Computed values

When FeGeSbO6 (P-31c) is calculated with r²SCAN+U shifted to the HSE06 gap, the ordinary refractive index at 589 nm is 2.14 and the c-axis refractive index at 589 nm is 2.12.

When Ba3In2PuO9 (P-3m1, trigonal) is calculated with DFT (r2SCAN), the Pu–O nearest-neighbor distance is 2.06 Å, the In–O nearest-neighbor distance is 2.10 Å and the Ba–O nearest-neighbor distance is 2.85 Å.

When Sr4Ag3Al (Pmm2, orthorhombic) is calculated with DFT (r2SCAN), the g(EF) is 0.75 per eV per atom.

When Ti2Co3Ga (P-3m1, trigonal) is calculated with DFT (r2SCAN) (remark: metallic, and in good metals electrons carry most of the heat), the Pugh's ratio B/G is 1.76, the compressional wave velocity is 6.45 km/s, the shear sound velocity is 3.67 km/s, the average elastic wave velocity vm is 4.08 km/s, the Debye temperature θD is 522 K and the κL,min is 1.4 W/mK.